Calculated properties

compound; symmetry; system; theory; remark; result
CaHfAs2; R-3m, No. 166; substitutional Sc impurity at the Hf site, -0.5% (0001) biaxial strain ({111} of the parent cubic lattice), 1 out of 7 replaced; GGA-PBEsol; -; DOS within ~0.4 eV of EF 0.186 states/eV per atom
GeSi4C; P3m1, No. 156; neutral Si vacancy (site 4 of 4), 24-atom simulation cell; GFN1-xTB (tight binding); -; DOS within ~0.4 eV of EF 0.307 states/eV per atom
HfNbMo2Co4Si4; Pm, No. 6; -; r²SCAN; doubtful: the average over energy may be far from the value at the Fermi level itself, and can even change the other way; DOS within ~0.4 eV of EF 0.561 states/eV per atom
HfTi2N3; P-3m1, No. 164; neutral Ti-on-Hf antisite defect, 24-atom simulation cell; r²SCAN; -; DOS within ~0.4 eV of EF 0.384 states/eV per atom
ordered Hf0.2Ti0.8N; R-3m, No. 166; neutral Ti vacancy (site 1 of 2), 40-atom simulation cell; r²SCAN; -; DOS within ~0.4 eV of EF 0.372 states/eV per atom
ZrVAl6; P4/mmm, No. 123; -; GGA-PBE; -; "DOS within ~0.4 eV of EF 0.548 states/eV per atom; electron spin polarization in an energy window around EF 26.15 %; largest local spin magnetic moment μ_spin 1.634 Bohr magnetons"
rutile rhodium(IV) oxide; -; neutral H at an interstitial site, 24-atom simulation cell; GGA-PBE; -; DOS within ~0.4 eV of EF 0.559 states/eV per atom
(11-20) NiAs-type chromium monoantimonide surface; P63/mmc, No. 194; film thickness 6.0 Å; GGA-PBE; -; "DOS within ~0.4 eV of EF 0.665 states/eV per atom; electron spin polarization in an energy window around EF 27.02 %; largest local spin magnetic moment μ_spin 3.353 Bohr magnetons"
SnSeTe; -; freestanding sheet; r²SCAN; -; DOS within ~0.4 eV of EF 0.225 states/eV per atom
nickelous oxide; Fm-3m, No. 225; -; revPBE; doubtful; DOS within ~0.4 eV of EF 0.932 states/eV per atom
TiHfCN; P4/mmm, No. 123; +0.5% biaxial strain in the (001) plane, indexed on the ordered cell; GGA-PBE; -; DOS within ~0.4 eV of EF 0.287 states/eV per atom
TiRuO4; P-421m, No. 113; neutral O self-interstitial, 24-atom simulation cell; GGA-PBE; -; DOS within ~0.4 eV of EF 0.492 states/eV per atom
NbMo2CN2; P-6m2; neutral Nb vacancy, 24-atom cell; GGA-PBE; -; DOS within ~0.4 eV of EF 0.305 states/eV per atom
Y2Ti2GeSi; P4mm; -; GGA-PBE; -; DOS within ~0.4 eV of EF 1.031 states/eV per atom
PtCuAl4; I422, No. 97; neutral Al-on-Cu antisite defect, 24-atom simulation cell; r²SCAN; -; DOS within ~0.4 eV of EF 0.342 states/eV per atom
CuZnS2; P3m1, No. 156; substitutional P impurity at the S site (next to 1 Cu and 3 Zn), +2% equibiaxial strain parallel to (0001), P doping level 12.5%; r²SCAN; -; DOS within ~0.4 eV of EF 0.593 states/eV per atom